Simulation summary

1. the gas-phase dissociation Pt(CO)3(PMe3)⁺ → Pt(CO)3⁺ + PMe3: ωB97M-V//ωB97X-D3(BJ) (remark: not checked against measurements; far from the other functionals) 0 K dissociation energy 2.50 eV
2. MgZn3Se4 [P-43m], Au on Zn's site, an ordered alloy: HSE06 (remark: a lower state may be missing; a further charge may be stable) highest stable charge state 1 e, lowest stable charge state -1 e
3. La$_{2}$Si$_{2}$O$_{7}$ (amorphous), reaction La-O + HBr → La-Br + H-O of one molecule with one La-O bond, at one 2.4 Å bond chosen for a low-lying TS, where the attacked La has 9 O neighbors and the leaving O has 1 Si and 2 La, at 103° and 134° to the bond: rev-vdW-DF2 on r2SCAN+rVV10 geometries (remark: the same calculation in r2SCAN+rVV10 missed its lab check on reaction energies; a learned potential made the glass; other bonds change too; the search is unsure in glasses with a metal; the molecule falls apart with no barrier; the attacked bond doesn't fully break) E(product) − E(empty glass) − E(free molecule) -1.34 eV
4. a free-standing (210) film of 4 cation layers cut from brookite (Pbca) TiO2, indexed on a 9.2 × 5.4 × 5.1 Å cell, with 7 H2O taken up on each face per 73 Å² cell: r2SCAN+rVV10 (remark: not checked against measurements) average bond length in cation layer 1 from the surface (averaged over both surfaces) 1.943 Å, average bond length in cation layer 2 from the surface (averaged over both surfaces) 1.944 Å
5. gas-phase formation of PtH(CH$_{2}$CHCH$_{2}$) and AlH$_{2}$(CH$_{2}$CHCH$_{2}$) from Pt(CH$_{2}$CHCH$_{2}$)$_{2}$ and AlH$_{3}$ via ligand exchange: PBE0-D3(BJ)//ωB97X-D3(BJ) (remark: not checked against measurements; a lower saddle may exist) enthalpy of the singlet transition state for step 1 of 2 relative to the separated reactants at 298 K -63.2 kJ/mol
6. O2 Zr1 [Pca2$_{1}$], polar orthorhombic cell, lattice parameters b < c < a, [010] uniaxial tension, remaining stresses fully relaxed: RPBE (remark: the same calculation in r2SCAN missed its lab check; the crystal gives way abruptly) ideal tensile strength (ITS, first local maximum in true stress) 28.6 GPa
7. clean wz-ZnO(10-10) surface, F atom (in F5W; bonded to W; F-W 1.83 Å; one of 3 alike) of the adsorbed product of the step WF6 → WF5* + F*, surface coverage 0.75 nm⁻²: PBEsol ΔSCF on r2SCAN+rVV10 geometries (remark: not checked against measurements; the product may have lower forms; less sure, as electrons probably drifted into a level that the hole pulls down) F 1s XPS chemical shift referenced to the F atom bonded to W in the free WF$_{6}$ molecule -2.43 eV
8. otherwise unpassivated GaN(10-10) surface, reaction Ga(CH3)3(g) + NH2* → NH(Ga(CH3)2)* + CH4(g) (exchange with a surface group; the two bonds swap partners) at a surface Ga atom, co-adsorbed H on an adjacent N, slab supercell with 1.32 nm² surface area per side: rev-vdW-DF2//r2SCAN+rVV10 (remark: not checked against measurements) pre-reaction adsorption energy, negative when bound -1.37 eV, E(separated products) − E(separated reactants) -1.30 eV, product-complex energy relative to the separated reactants (products adsorbed, not yet desorbed) -1.53 eV, ΔE$_{des}$ of the gaseous product 0.24 eV
9. monoclinic HfO$_{2}$, scandium substitutional on hafnium, charge +1, spin 1, about C1 symmetry, nucleus: O with 2 Hf at 2.16 to 2.27 Å and 1 Sc at 2.19 Å, 2.72 Å from the atom with the most spin: HSE06 (remark: a lower, rearranged state exists) p-orbital spin population in the atom's PAW sphere 0.656 electrons
10. sublimation reaction 2 CdBr$_{2}$(s) → Cd$_{2}$Br$_{4}$(g), sheet structure in P63mc, primitive cell of 2 formula units: r2SCAN-D4//rev-vdW-DF2 (remark: the same calculation in rev-vdW-DF2 missed its lab check on differences between like compounds) sublimation energy at 0 K without ZPE 244.6 kJ/mol, ΔH$_{sub}$(298 K) 239.9 kJ/mol
11. 2×1-reconstructed (100) face of silicon with one hydrogen atom chemisorbed on every dimer atom, band of the skeletal bend at Mo bonded to three N and Si (mixed with the motion of the slab's own bonds; the lower in wavenumber of 2 such; one mode per cell) at the reacting site after the step Si-H* + Mo(NtBu)2(NMe2)2 → Si-Mo(NtBu)2(NMe2)* + HNMe2, slab model with a cell area of 1.2 nm²: PBEsol (remark: the product may have lower forms; less sure, as it couples to atoms that were held) harmonic normal-mode frequency 303 cm-1
12. amorphous In-Ga-Zn oxide (In:Ga:Zn = 5:1:6), In atom (bonded to 5 O; 3.44 Å from the defect) at an O vacancy with one H 2.1 Å away (charge -1; as H on metal; the missing O was bonded to 2 In and 2 Zn; the metals nearest to the vacant site are In at 1.4 Å, Zn at 2.2 Å, Zn at 2.6 Å, Zn at 2.7 Å and In at 2.7 Å): r2SCAN (remark: such values missed their lab check, which had only other elements; a learned potential made the glass; the structure isn't a minimum in HSE06; it may ionize in a larger cell; metals trap two of the electrons, and in HSE06 such forms are almost never as stable as charge +1) ¹¹⁵In quadrupolar coupling constant C_Q 126 MHz, electric-field-gradient (EFG) asymmetry η 0.69
13. SnSe$_{2}$ under SnSSe (Se-Sn-S from the bottom), AbC BaC-stacked bilayer, registry given bottom first, anions in caps, strained to a shared lattice constant a: optB86b-vdW (remark: not checked against measurements) potential step (top vacuum minus bottom vacuum) -354.5 mV, interlayer shear frequency ω$_{S}$ in the rigid-layer model 18.0 cm-1, layer-breathing mode (LBM) frequency for rigid layers 27.8 cm-1
14. wurtzite AlN, carbon substitutional on nitrogen paired with a titanium substitutional on aluminum, charge +1, spin 1/2, about C3v symmetry, nucleus: Ti with 3 N at 1.92 Å and 1 C at 1.97 Å, part of the defect, 1.97 Å from the atom with the most spin: DD-PBE0 on HSE06 geometries Voronoi spin population of the atom 0.208 electrons
15. amorphous Ga-Zn oxide (Ga:Zn = 1:1), O atom (bonded to 2 Ga and 1 Zn; 3.81 Å from the defect) at interstitial H (charge -1; as H on metal; nearest metals Zn at 1.7 Å, Zn at 1.7 Å, Ga at 2.6 Å, Ga at 3.0 Å and Zn at 3.4 Å): r2SCAN (remark: such values missed their lab check; a learned potential made the glass; the structure isn't a minimum in HSE06; usually not the lowest form at this charge) ¹⁷O C_Q 5.61 MHz, electric-field-gradient (EFG) asymmetry η 0.38
16. bare Cu(110) substrate, ordered monolayer of the phosphonic acid C6H7O3P (R-PO(OH)2 → RPO3H* + ½ H2, R = phenyl), 3.19 molecules per square nanometre, with 2 in the computational cell: r2SCAN+rVV10 on rev-vdW-DF2 geometries (remark: this kind of calculation missed its lab check; such changes were mostly too negative; a thicker slab binds a little more weakly) WF shift vs. uncoated substrate -1.19 eV